HSE06@PBE run on InTeI (P21/c), sheet, 1 layer finished: E_vac − E_VBM = 6.23 eV
MACE-MPA-0 (machine-learned potential) run on GeSiN₂S (Cm) finished: G_Hill = 52.62 GPa, Young's modulus (Voigt–Reuss–Hill average) = 130.7 GPa, frequency of the highest optical mode at Γ in the computed cell = 778.5 cm⁻¹, Poisson's ratio (Hill) = 0.242, aggregate compressional wave velocity VP = 6.585 km s⁻¹, polycrystalline shear wave velocity = 3.841 km s⁻¹
PBE0@PBE run on ordered Cd₀.₅Zn₀.₅Te (P3m1), (112̄0) surface plane, 8.8 Å thick film finished: electron affinity χ = 3.04 eV
HSE06@PBE run on ordered GaSe₀.₈₇₅S₀.₁₂₅ (Cm), two-dimensional structure, 2-layer-thick film (remark: doubtful) finished: electron affinity χ = 3.60 eV
SevenNet-l3i5 (machine-learned potential) run on Cu2GaAlO4 (P-3m1) (remark: without LO-TO splitting) finished: top zone-centre optical mode = 760 cm⁻¹
DFT-r2SCAN run on ordered Hf₀.₅Zr₀.₅S₁.₅Te₀.₅ (Cm), two-dimensional structure, 3-layer-thick film (remark: doubtful: the gap is so narrow that the bands may be crossed or inverted) finished: calculated VBM–CBM gap = 0.07 eV
AM05 run on ordered Cd₀.₄Zn₀.₆S (R3m) finished: average volume per atom = 21.9 Å^3/atom
DFT (LDA) run on Sn₂Pb₃Si₃ (P3m1), P dopant on a Si site (site 1 of 3), with 8.33% phosphorus finished: density of states N(E) averaged over approximately EF ± 0.4 eV = 0.195 states/eV per atom
DFT-PBE run on ScGa (Pm3̄m) finished: density of states N(E) averaged over approximately EF ± 0.2 eV = 0.464 states/eV per atom, average band velocity magnitude at EF = 4.064 10⁵ m/s
HSEsol run on Rb₂PtCl₄ (P4/mmm), Bi dopant on a Pt site, 1 of 4 replaced finished: calculated largest spacing between adjacent energy levels near the Fermi level = 1.745 eV, calculated HOMO-LUMO gap = 1.745 eV, net spin magnetisation per cell = 1 Bohr magnetons, highest spin magnetic moment among all atomic sites = 0.567 Bohr magnetons
DFT-r2SCAN run on TaW (P2/m), (010) surface, 15.9 Å film finished: nearest-neighbor distance averaged over all atoms = 2.726 angstrom, height difference between the highest and lowest nuclei in the film = 13.71 angstrom, shortest interatomic distance = 2.673 angstrom
DFT-PBE run on MoP (P6₃/mmc) finished: density of states N(E) averaged over approximately EF ± 0.2 eV = 0.445 states/eV per atom, average band velocity magnitude at EF = 5.806 10⁵ m/s